DFT results

| Crystal | Symmetry | Theory | Directional harmonic mean hole mass ⟨1/m<sub>h</sub>*⟩⁻¹ [m_e] |
|---|---|---|---|
| GeBiSe<sub>3</sub> | P-31m | r2SCAN+rVV10 | 0.405 |
| Mg<sub>2</sub>AgAlSe<sub>4</sub> | I-42m | r2SCAN meta-GGA | 1.620 |